We ran r²SCAN on Ag incorporated on the Zn sublattice (Ag_{Zn}) in zinc blende ZnS (space group F-43m) (μ_tot(q = 0) = 1 μB, μ_tot(q = -1) = 0 μB) (remark: such barriers missed their lab check, and real ones can be far lower) and found that its Marcus activation energy for hole capture by the defect in charge state -1 is 0.09 eV. When Cd incorporated on the N sublattice (Cd_{N}) in TiN (space group Fm-3m) (element-rich limits at μi = μi(pure element) or where a vacancy formation energy reaches zero, other compounds neglected) is calculated with r²SCAN (remark: not checked against measurements), the heat of solution of bulk cadmium at the Ti-rich limit is 7.68 eV and the heat of solution of bulk cadmium at the N-rich limit is 9.89 eV. When an added P atom in CoSi2 (space group Fm-3m) (having taken the site of one Co, which it pushed off) is calculated with r²SCAN + defect scattering theory (remark: not checked against measurements; a host atom left its site as it relaxed; probably only metastable against splitting into two defects), the Δρ0/c in the dilute limit is 13.8 μΩ cm per at.%. We ran HSE06 + transition-state theory with a kT/h prefactor on near-interface trivalent germanium (two Ge back bonds, one O back bond), Al2O3 on Ge(001) (0.3 Å into the Ge from interface 2, the lower (001) face of Ge against Al2O3, total charge 0, reaction: Ge-H → bare Ge + H on a nearby anion) (remark: one path at one site in one model; the products have a lower arrangement; not checked against measurements) and found that its decadic logarithm of the ZPVE-corrected rate constant of the reverse reaction in s⁻¹ at 125 °C is 9.1 and its decadic logarithm of the ZPVE-corrected rate constant of the reverse reaction in s⁻¹ at 400 °C is 10.9. When the etch step (*N)2(*NH)Si(OH) + HF(g) + HF(g) → (*N)(*NH)SiF(OH) + *NH + HF(g) (HF breaking the Si-N back bond (to *N), with a second HF as the proton's relay) on β-Si3N4(0001) with 6.0 OH and 6.0 NH per nm² (1.50 nm² cell) is calculated with r²SCAN+rVV10 (remark: not checked against measurements; the surface is metastable, as it has a lower form), the ΔE_ads of the co-adsorbed reactant pair (negative if favorable) is -1.28 eV, the ΔE (separated reactants → separated products) is -0.15 eV, the net energy change from separated reactants to separated products at the best site located is -0.37 eV and the ΔE (separated reactants → adsorbed products) is -0.74 eV. We ran ωB97M-V/SMD//B3LYP-D4 with 12 explicit outer waters on [HfCl3(H2O)4]+ in aqueous media (pentagonal bipyramidal, S = 0) and found that its sum of IAO charges on the outer-shell water molecules is 0.60 e. We ran PBE0-D3(BJ)/SMD//B3LYP-D4 on the zirconium silicate model compound SiF3-OZr(OH)3 undergoing Si–O cleavage by OH⁻ in aqueous medium (extra explicit waters: 3, etchant: 1 M, mechanism: associative) (remark: this method missed its lab check; includes the metal's uptake of water; the metal may hold too few waters; forms with a further bridge, which can be much lower, were left out) and found that its Gibbs free energy of the reactant complex relative to the separated reactants at 25 °C is -60.4 kJ/mol, its Gibbs free energy of the first transition state (Si-O bond formation and H transfer) relative to the separated reactants at 25 °C is -34.4 kJ/mol, its ΔG for forming the first intermediate, an adduct, from the separate reactants at 25 °C is -76.7 kJ/mol, its Gibbs energy ΔG at 25 °C of transition state 2 (2 hydrogen transfers) referenced to infinitely separated reactants is -39.9 kJ/mol, its relative Gibbs energy of the adduct INT2 (25 °C, separated reactants as zero) is -55.4 kJ/mol and its relative Gibbs energy of TS3 at 25 °C (Si-O bond formation and H transfer, separated reactants = 0) is -32.0 kJ/mol. We ran r²SCAN+rVV10 on (Ca, Hf)-codoped w-AlN with Ca on 8.33% and Hf on 8.33% of cation sites (ε = -1% (biaxial), (0001) film, Al40Ca4Hf4N48 SQS supercell, collective wurtzite-to-wurtzite inversion via the layered-hexagonal geometry) and found that its anion switching displacement relative to the cations (mean) is 1.191 Å and its path-averaged Z* per anion is -2.97 e. We ran RPBE on r²SCAN+rVV10 geometries on a shorted capacitor of polar (Pca21) Hf0.5Zr0.5O2 (001) between Ti-ended TiN(111) electrodes (8 cation planes thick, ordered alloy, rock-salt TiN strained to fit the film, abrupt single-domain model, polarization counted from cubic fluorite, polarized from bottom to top, with one added O atom between cation planes 5 and 6 from the bottom, one per 79 Å², neutral cell) (remark: not checked against measurements; the added atom left the layer that it was put in; the film became distorted at an interface) and found that its formation energy of the added O, relative to O2 at 0 K, uncorrected is -3.90 eV. When an H on metal at interstitial H (charge -1) in amorphous phase of In-Ga-Zn-O with 5:1:3 cation stoichiometry is calculated with LAK on r²SCAN geometries (remark: such values missed their lab check, which had only other elements; a learned potential made the glass; some sites include a lasting rearrangement of the glass; most sites probably have a lower form), the ²H C_Q magnitude (mean of 24 sites) is 0.054 MHz, the smallest ²H NMR quadrupolar coupling magnitude C_Q in a set of 24 sites is 0.023 MHz, the largest ²H NMR quadrupolar coupling magnitude C_Q in a set of 24 sites is 0.098 MHz, the variability (1 SD) in the magnitude of the ²H QCC (C_Q) across 24 sites is 0.021 MHz, the size of the quadrupole coupling C_Q of ²H, mean over the 8 sites where it's bonded to 2 In is 0.054 MHz and the mean absolute value of C_Q(H-2) over the 8 sites bonded to 1 In plus 1 Zn is 0.057 MHz. When a free-standing fluorite (Fm-3m) CeO2(100) slab with 6 cation layers (lateral cell dimensions optimized, as-cut areas used, no adsorbates) is calculated with r²SCAN+rVV10 (remark: not checked against measurements), the in-plane ε_min relative to the bulk lattice parameters, tensile positive is -3.58 %, the higher eigenvalue of the in-plane strain tensor relative to bulk, positive for tension is 3.51 % and the energy gained by relaxing the in-plane lattice is 45.7 meV per cation. We ran r²SCAN+rVV10 on the short-circuited WN/wz-ZnO/WN heterostructure (W-terminated electrodes, all layers (0001)-oriented) (8 cation planes thick, NiAs-type WN strained to fit the film, single domain) (remark: not checked against measurements; an interface reacted; carriers spilled into the film in r2SCAN+rVV10, so barriers and fields reflect a pinned band edge, not the interface) and found that its polarisation along the film normal at mid-thickness as a proportion of its bulk value is 95 %. We ran HSE06 on As in an interstitial position (As_{i}) in Al7BN8 (space group Cm) (ordered alloy, chemical potentials referenced to the elemental phases) (remark: a lower state may be missing; not checked against measurements) and found that its ΔHf (EF = E_VBM + Eg/2) is 5.06 eV and its formation energy E_f of the defect with charge +1 for a Fermi level at the top of the valence band is 2.54 eV. When a Si atom (bonded to H and 3 Cl, and to 2 O of the surface) of intact adsorbed SiHCl3 on hydroxylated m-ZrO2(-111) at a bridging OH coverage of 4.5 nm⁻² (adsorption density 0.75 nm⁻²) is calculated with r²SCAN ΔSCF on r²SCAN+rVV10 geometries (remark: its lab check passed, but had no case like this; at best metastable, as a reacted form is lower; a bond of the surface opens), the Si 2p3/2 binding energy (referenced to the vacuum level of the adsorbate-free surface, calibrated to one measured line) is 106.84 eV. We ran RPBE on r²SCAN geometries on Ga incorporated on the vanadium sublattice (Ga_{V}) in VN (space group P-6m2) (remark: not checked against measurements) and found that its Ga impurity formation energy, referenced to bulk Ga and bulk V is 4.57 eV. We ran rev-vdW-DF2//r²SCAN+rVV10 on the removal of one surface atom as SrCl2(g) on tetragonal SrTiO3(001) with TiO2 termination, initially bare, after exchange of 7.4 O/nm², each for 2 Cl (surface unit cell of 1.21 nm²) (remark: not checked against measurements; a rebuilt layer, which a real surface needn't reach; an upper bound) and found that its lowest removal energy found among the sites, with any ligands supplied by the surface is 3.08 eV.